DFT results

| crystal | symmetry | system | method | result |
|---|---|---|---|---|
| tetragonal Nb₄N₅ | I4/m | Na at the Nb position (NaNb), Na doping level: 25% | WC | density of states within about 0.4 eV of the Fermi level 0.190 states/eV per atom |
| CrPd14Ga | P4/mmm | - | v2-sregTM | density of states within about 0.4 eV of the Fermi level 1.245 states/eV per atom; spin polarisation near the Fermi level 16.17 %; largest spin moment on one atom 3.054 μB |
| trigonal Mn₂Fe₃Co | P3m1 | - | TM | density of states within about 0.4 eV of the Fermi level 0.889 states/eV per atom; spin polarisation near the Fermi level 59.49 %; largest spin moment on one atom 2.422 μB |
| L12 Pt₃In | Pm3̄m | Rh at the In position (RhIn), 1-in-8 replacement | LAK | density of states within about 0.4 eV of the Fermi level 0.821 states/eV per atom |
| cubic TaCr₂ | Fd3̄m | - | r2SCAN meta-GGA | density of states within about 0.4 eV of the Fermi level 0.947 states/eV per atom |
| trigonal TiVN | P3m1 | neutral Ti vacancy (Vac_Ti), 27-atom supercell | r2SCAN meta-GGA | density of states within about 0.4 eV of the Fermi level 0.557 states/eV per atom |
| Ca6VSO7 | F-43m | - | r2SCAN meta-GGA | density of states within about 0.4 eV of the Fermi level 0.274 states/eV per atom; spin polarisation near the Fermi level 100 %; largest spin moment on one atom 1.029 μB |
| CsCl-type CaPd | - | neutral O interstitial (Oᵢ), 32-atom supercell | r2SCAN meta-GGA | density of states within about 0.4 eV of the Fermi level 0.319 states/eV per atom |